Calculated properties

[DFT (r2SCAN)] a-InGaZnO4, In atom (bonded to 5 O; 2.94 Å from the defect) at an O vacancy (charge 0; the missing O was bonded to 2 Ga and 1 Zn; nearest metals Ga at 1.4 Å, Ga at 1.5 Å, Zn at 2.8 Å, In at 2.9 Å and In at 3.4 Å) (remark: not checked against measurements; a learned potential made the glass; includes a lasting rearrangement of the glass; with the core hole its sign may differ): initial-state In 1s binding energy relative to the average for indium in the defect-free film = -0.02 eV, change in the atom's initial-state In 1s binding energy on introducing the defect = -0.04 eV
[scalar-relativistic MP2] isolated system of one neutral titanium atom and one neutral thallium atom, lowest-energy state found, classical scattering from the repulsive branch, as a function of c.m. collision energy (remark: not checked against measurements): momentum-transport cross section for collisions at 100 eV = 4.81 Å²
[hybrid DFT (HSE06)] charge-compensated Y-doped tetragonal Hf0.5Zr0.5O2 (P42/nmc) with Y on 18.8% of cation sites and vacancies on 4.69% of O sites, fully relaxed, single Hf13Zr13Y6O61 SQS (remark: not checked against measurements; the tetragonal cell is distorted, and is tetragonal only on average; nearer to cubic than to tetragonal): mean optical dielectric constant = 4.39
[rev-vdW-DF2] Mo(CO)5(ads) → Mo(CO)4(ads) + CO(ads) on Si-terminated t-MoSi2(112): d(Mo–C) at the transition state for the bond being cleaved = 2.65 Å, imaginary frequency of the transition state (magnitude, rigid slab) = 20 cm-1, net Bader charge on the adsorbate in the activated complex = -0.78 e, zero-point energy contribution to the forward activation barrier = -0.04 eV
[r2SCAN+rVV10] one Ir atom on a free-standing octahedral (1T) SnS2 monolayer missing one S atom from its upper face (remark: not checked against measurements): permeation barrier across the sheet, referenced to the lowest-energy site = 2.97 eV
[DFT (r2SCAN)] Y2Ni2Ga (Immm), cell setting with a < b < c: unit cell dimension a = 4.172 Å, lattice parameter b = 5.325 Å, unit-cell edge length c = 8.264 Å
[r2SCAN + a Boltzmann size-effect model] NiAs-type platinum monobismuthide, (11-20)-oriented single crystal, current direction [0001], completely diffuse boundary scattering at the surfaces (remark: not checked against measurements; its bulk resistivity comes from a calculation that missed its lab check): resistivity of a 5 nm wide square wire at 295 K = 45.6 uOhm cm, resistivity of a 10 nm wide square wire at 295 K = 30.0 uOhm cm, resistivity of a 20 nm wide square wire at 295 K = 21.8 uOhm cm
[DFT (LDA)] wurtzite AlN doped with 8.33% Lu on the cation sites, (0001) growth plane, -1% biaxial strain, one quasi-random Al44Lu4N48 simulation cell, free of domain walls (remark: not checked against measurements): e33 = 1.61 C/m², e31 = -0.74 C/m², e15 = -0.42 C/m², piezoelectric modulus e31,f of a laterally clamped film = -1.33 C/m²
[ωB97M-V//ωB97X-D3(BJ)] dissociation of isolated TeS⁻ to the Te⁻ + S limit (remark: not checked against measurements): E_diss at 0 K = 3.32 eV
[r2SCAN-D4//ωB97X-D3(BJ)] gas-phase dissociative electron attachment e⁻ + TiCl3(OPh) → TiCl2(OPh)⁻ + Cl (remark: not checked against measurements): 0 K thermochemical threshold energy = 2.76 eV
[DFT (r2SCAN)] milotaite (PdSbSe), r²SCAN geometry: average Fermi velocity = 4.45 ×10⁵ m/s
[PBEsol on HSE06 geometries] silicon, complex formed by the iron interstitial and substitutional boron, charge +1, spin 2, about Cs symmetry, nucleus: B with 4 Si at 2.10 to 2.17 Å and 1 Fe at 2.17 Å, part of the defect, 2.17 Å from the atom with the most spin: isotropic ¹¹B hyperfine coupling constant = -2.67 MHz, axial part b of the boron-11 hyperfine tensor (where A∥ = a + 2b) = 0.47 MHz, e²qQ/h for ¹¹B = -0.55 MHz, Voronoi spin population of the atom = 0.094 electrons